DFT results

r2SCAN+D3(BJ) predicts that SbTeBr (space group C2/m) has a calculated largest eigenvalue gap in the neighborhood of the Fermi level of 0.942 eV and a calculated E_gap (HOMO-LUMO) of 0.942 eV.
HISS predicts that the Fe4ZnGa(110) surface (space group C2/m) (7.0 Å film) has a net spin moment of 1.88 μB/atom.
MACE-MPA-0 (machine-learned potential) predicts that SnGeSi4N8 (space group Pm) has an atomic volume of 11.8 A^3/atom.
DFT-r2SCAN gives S substituting for As in In2AsSb (space group I-42d) (1 in 8) a ΔE_sub of 0.07 eV.